DFT results

| Crystal | System | Functional | Remark | Vertical emission energy if radiative (electron capture at charge +1) [eV] | Vertical photoionization energy (hole release from charge +1) [eV] |
|---|---|---|---|---|---|
| 3C-SiC | boron incorporated on the carbon sublattice, total spin moment of 2 μB in the +1 charge state and 1 μB in the 0 charge state | HSE06 | such energies were too low in their lab check | 1.68 | 0.55 |